Calculated properties

compound, space group, theory, result
Fe₃Co₂, I4/mmm, r²SCAN, magnetization M 2.47 μ_B/atom
Ti₂SnO₆, P3̄1m, B3LYP, calculated E_g 3.70 eV